| Formula | Space group | Case | Functional | Mean density of states in a window of roughly ±0.4 eV centred on E_F [states/eV per atom] |
|---|---|---|---|---|
| GaIr₇ | Fm3̄m, No. 225 | nickel replacing iridium (Ni(Ir)) (next to 12 Ir), 14.3% Ni doping | mBEEF | 1.126 |